CsNaHfBr6 (P-31c) by r2SCAN+rVV10 => m_e* 5.50 m_e
RbCuAu2S2 (C2/m) by r2SCAN+rVV10 => m_e* 0.40 m_e
CrBO3 (R-3c) by r2SCAN+U => m_e* 2.20 m_e
Sr2BrClF2 (P4mm) by r2SCAN meta-GGA => m_e* 0.54 m_e
CuHPO3·2H2O (P2_12_12_1) by r2SCAN meta-GGA => m_e* 12.00 m_e
CsLi2TeCl (I4mm) by r2SCAN+rVV10 => m_e* 0.49 m_e
Cs2PaI5Cl (I4mm) by r2SCAN+rVV10 => m_e* 30.00 m_e
Y2NiCoO6 (P21/c) by r2SCAN+U => m_e* 2.00 m_e
KCu(HSeO3)2Cl (P2/c) by r2SCAN meta-GGA => m_e* 21.00 m_e
RbAgMgS2 (Cmme) by r2SCAN+rVV10 => m_e* 0.50 m_e
PbAl2O5 (Cmcm) by r2SCAN meta-GGA => m_e* 0.40 m_e
NH4In(C2O4)2·2H2O (P6_222) by r2SCAN+rVV10 => m_e* 11.00 m_e
Cu2GeSeS2 (Imm2) by HSE06 with spin–orbit coupling => m_e* 0.20 m_e
KLa2GaO5 (I4/mcm) by r2SCAN meta-GGA => m_e* 1.50 m_e
CuSO4 (Pban) by r2SCAN+rVV10 => m_e* 7.50 m_e
U2NpO6 (P-3m1) by r2SCAN+U => m_e* 4.70 m_e